Within LDA, the point defect Al$_{\mathrm{Si}}$ (site 2 of 3) in SrSi$_6$ in Cmcm, no. 63 (1-in-36 replacement) is found to have a density of electronic states g(E) within roughly 0.4 eV on either side of the Fermi level of 0.296 states/eV per atom.

The point defect Si$_{\mathrm{Cu}}$ in infinite-layer SrCuO$_2$ (12.5% Si-doped) was studied in r2SCAN, where its density of electronic states g(E) within roughly 0.4 eV on either side of the Fermi level equals 0.242 states/eV per atom.

Within mBEEF, ScSe in P$\bar{6}$m2, no. 187 is found to have a density of electronic states g(E) within roughly 0.4 eV on either side of the Fermi level of 1.009 states/eV per atom.

LaPt$_4$Au$_8$ in I4/mmm, no. 139 was studied in HSE06, where its density of electronic states g(E) within roughly 0.4 eV on either side of the Fermi level equals 0.305 states/eV per atom, its G$_{VRH}$ equals 39.76 GPa, its Young's modulus (Voigt–Reuss–Hill average) equals 109.2 GPa, its elastic constant C$_{11}$ equals 241.3 GPa, its elastic constant C$_{12}$ equals 93.40 GPa and its elastic constant C$_{13}$ equals 113.5 GPa.